Calculated properties

formula, symmetry, system, functional, EPC constant λ, electronic mean free path at room temperature [nm], experimental value
orthorhombic VWCu₂, Cmmm, in the VWIr₂ lattice, DFT-PBEsol, 0.794, 2.711, -
orthorhombic CoCuAl₂, Pmc2₁, -, DFT (r2SCAN), 0.348, 8.761, -
orthorhombic YRu₂RhB₂, Cmmm, -, DFT (r2SCAN), 0.601, 4.062, -
orthorhombic NbPd₂, Cmcm, -, DFT-PBEsol, 0.454, 4.328, -
tetragonal Sc₃S₄, I4/mmm, ε_biax = +0.8% in the (100) plane, DFT (r2SCAN), 0.267, 8.682, -
orthorhombic BaNi₂Si, Pmmn, -, DFT (r2SCAN), 0.227, 10.56, -
bcc Ta, -, strained +4.5% in shear between [110] and [001], DFT (r2SCAN), 1.113, 3.125, unstrained Ta (Im-3m): electron–phonon coupling constant = 0.65
cubic Zn₃Ge, Pm3̄m, in the Cu₃Ge lattice, DFT (r2SCAN), 0.384, 17.93, -